Calculated properties

Ti2N [R-3m], at 8 GPa by HSE06 -> near-Fermi-level density of states (DOS, window half-width ≈ 0.2 eV) 0.566 states/eV per atom, ⟨vF⟩ 4.354 10⁵ m/s
Nb6SnBi [Pm-3] by r2SCAN -> average volume per atom 19 Å³/atom
BaSi2 [P4332], -1% biaxial strain in the (111) plane by HISS -> calculated Eg 0.5 eV; vs measured: unstrained BaSi2 (orthorhombic BaSi2 type, Pnma): band gap 1.3 eV (300 K, indirect)
InNbO3 [R3m] by HSE06 -> formation energy per atom -2.0 eV/atom